Within ωB97M-V//ωB97X-D3(BJ), the reactant complex of the gas-phase oxidative addition Rh(EtCp) + H2S → RhH(EtCp)(SH) (triplet multiplicity) (remark: not checked against measurements) is found to have an enthalpy relative to the separated reactants at 298 K of -94.7 kJ/mol.
Within ωB97M-V//ωB97X-D3(BJ), the prereaction complex for gas-phase formation of RuH3I(PF3)3 from RuH2(PF3)3 and HI by oxidative addition (OA) (multiplicity: singlet) (remark: not checked against measurements) is found to have an enthalpy relative to the separated reactants at 298 K of -89.4 kJ/mol.
Within PBE0-D3(BJ)//ωB97X-D3(BJ), the post-reactive complex for In(C2H5)2(CH3) + Zn(C2H5)2 → In(C2H5)3 + Zn(C2H5)(CH3) (ligand exchange, gas phase) (multiplicity: singlet) (remark: not checked against measurements) is found to have an enthalpy relative to the separated reactants at 298 K of -29.9 kJ/mol.
the post-reactive complex for InHF2 + BH3 → InH2F + BH2F (ligand exchange, gas phase) (multiplicity: singlet) was studied in PW6B95-D3(BJ)//ωB97X-D3(BJ) (remark: not checked against measurements), where its enthalpy relative to the separated reactants at 298 K equals -208.5 kJ/mol.
the reactant complex of the gas-phase protolysis TiI4 + CH3SH → Ti(CH3S)I3 + HI (singlet) was studied in PBE0-D3(BJ)//ωB97X-D3(BJ) (remark: not checked against measurements), where its enthalpy relative to the separated reactants at 298 K equals -40.7 kJ/mol.
Within ωB97M-V//ωB97X-D3(BJ), the reactant complex of the gas-phase protolysis Al(C2H5)2Cl + HCl → Al(C2H5)Cl2 + C2H6 (singlet) (remark: not checked against measurements) is found to have an enthalpy relative to the separated reactants at 298 K of -30.9 kJ/mol.
the reactant complex of the gas-phase abstraction WH2Cp2 + F → WHCp2 + HF (total electron spin 1/2) was studied in PBE0-D3(BJ)//ωB97X-D3(BJ) (remark: not checked against measurements; strong spin-orbit coupling is left out), where its enthalpy relative to the separated reactants at 298 K equals -240.8 kJ/mol.
Within PW6B95-D3(BJ)//ωB97X-D3(BJ), the post-reactive complex for NbCl5 + In(CH3)3 → Nb(CH3)Cl4 + In(CH3)2Cl (ligand exchange, gas phase) (multiplicity: singlet) (remark: not checked against measurements) is found to have an enthalpy relative to the separated reactants at 298 K of -117.8 kJ/mol.
Within PBE0-D3(BJ)//ωB97X-D3(BJ), the product complex of the gas-phase protolysis Co(EtCp)2 + N2H4 → Co(NH2NH)(EtCp) + EtCpH (doublet; EtCpH: 1-ethylcyclopentadiene) (remark: not checked against measurements) is found to have an enthalpy relative to the separated reactants at 298 K of 66.6 kJ/mol.
the product complex of the gas-phase ligand exchange SnCl2 + Al(N(CH3)2)3 → Sn(N(CH3)2)Cl + Al(N(CH3)2)2Cl (multiplicity: singlet) was studied in PW6B95-D3(BJ)//ωB97X-D3(BJ) (remark: not checked against measurements), where its enthalpy relative to the separated reactants at 298 K equals -212.1 kJ/mol.
the prereaction complex for gas-phase formation of RhH(PH2)Cl(CO) from RhCl(CO) and PH3 by oxidative addition (OA) (triplet multiplicity) was studied in PBE0-D3(BJ)//ωB97X-D3(BJ) (remark: not checked against measurements), where its enthalpy relative to the separated reactants at 298 K equals -96.8 kJ/mol.
the reactant complex of the gas-phase oxidative addition Rh(acac)(cod) + CH3OH → RhH(CH3O)(acac)(cod) (singlet; acac: acetylacetonate, cod: 1,5-cyclooctadiene) was studied in r2SCAN-D4//ωB97X-D3(BJ) (remark: not checked against measurements), where its enthalpy relative to the separated reactants at 298 K equals -28.0 kJ/mol.
the gas-phase adduct of Ta(CH3O)3Cl2 with CH3OH preceding protonolysis to Ta(CH3O)4Cl and HCl (multiplicity: singlet) was studied in ωB97M-V//ωB97X-D3(BJ) (remark: not checked against measurements), where its enthalpy relative to the separated reactants at 298 K equals -78.9 kJ/mol.
Within PW6B95-D3(BJ)//ωB97X-D3(BJ), an intermediate of the gas-phase ligand exchange Ir(hfac)(CO)2 + AlCl3 → IrCl(CO)2 + Al(hfac)Cl2 (singlet, with both the old and the new bonds; hfac: hexafluoroacetylacetonate) (remark: not checked against measurements) is found to have an enthalpy relative to the separated reactants at 298 K of -97.7 kJ/mol.
the reactant complex of the gas-phase abstraction Pt(CH3)2(cod) + Br → Pt(CH2)(CH3)(cod) + HBr (doublet; cod: 1,5-cyclooctadiene) was studied in PW6B95-D3(BJ)//ωB97X-D3(BJ) (remark: not checked against measurements), where its enthalpy relative to the separated reactants at 298 K equals -104.0 kJ/mol.
an intermediate complex in the ligand exchange Ta(CH3O)5 + SiH2Cl2 → Ta(CH3O)4Cl + SiH2ClOCH3 in the gas phase (singlet state, old and new bonds both present) was studied in r2SCAN-D4//ωB97X-D3(BJ) (remark: not checked against measurements), where its enthalpy relative to the separated reactants at 298 K equals -38.5 kJ/mol.
Within PW6B95-D3(BJ)//ωB97X-D3(BJ), the reactant complex (RC) for the insertion reaction BBr3 + SiHCl → BBr2SiHBrCl in the gas phase (multiplicity: singlet) (remark: not checked against measurements) is found to have an enthalpy relative to the separated reactants at 298 K of -91.7 kJ/mol.
Within PBE0-D3(BJ)//ωB97X-D3(BJ), the reactant complex of the gas-phase oxidative addition Mo(C6H6)(CO)2 + H2O → MoH(C6H6)(OH)(CO)2 (singlet) (remark: not checked against measurements) is found to have an enthalpy relative to the separated reactants at 298 K of -74.9 kJ/mol.
the product complex of the gas-phase reaction Ta(N(CH3)2)5 + SiH3OH → Ta(N(CH3)2)4(OSiH3) + HN(CH3)2 (singlet; second reactant: a molecular model of a lone silanol, in its smallest model; surface modeled: silica) was studied in ωB97M-V//ωB97X-D3(BJ) (remark: not checked against measurements), where its enthalpy relative to the separated reactants at 298 K equals -141.7 kJ/mol.
the product complex of the gas-phase ligand exchange Co(Me-amd)2 + Zn(C2H5)2 → Co(Me-amd)(C2H5) + Zn(Me-amd)(C2H5) (quartet; Me-amd: N,N'-dimethylacetamidinate) was studied in PBE0-D3(BJ)//ωB97X-D3(BJ) (remark: not checked against measurements), where its enthalpy relative to the separated reactants at 298 K equals -79.2 kJ/mol.
Within PW6B95-D3(BJ)//ωB97X-D3(BJ), an intermediate complex in the ligand exchange NbI5 + Al(CH3)2Cl → NbClI4 + Al(CH3)2I in the gas phase (singlet state, old and new bonds both present) (remark: not checked against measurements) is found to have an enthalpy relative to the separated reactants at 298 K of -90.2 kJ/mol.
the reactant complex of the gas-phase ligand exchange SiH2I2 + Al(N(CH3)2)3 → SiHI2N(CH3)2 + AlH(N(CH3)2)2 (multiplicity: singlet) was studied in PBE0-D3(BJ)//ωB97X-D3(BJ) (remark: not checked against measurements), where its enthalpy relative to the separated reactants at 298 K equals -54.2 kJ/mol.
Within ωB97M-V//ωB97X-D3(BJ), an intermediate of the gas-phase ligand exchange NbHF4 + BH3 → NbH2F3 + BH2F (singlet, with both the old and the new bonds) (remark: not checked against measurements) is found to have an enthalpy relative to the separated reactants at 298 K of -64.9 kJ/mol.
Within ωB97M-V//ωB97X-D3(BJ), the product complex of the gas-phase ligand exchange Ni(dmap)2 + Si2H6 → NiH(dmap) + CH3N(CH3)CH2CH(CH3)OSiH2SiH3 (singlet; dmap: 1-dimethylamino-2-propoxide) (remark: not checked against measurements) is found to have an enthalpy relative to the separated reactants at 298 K of -25.5 kJ/mol.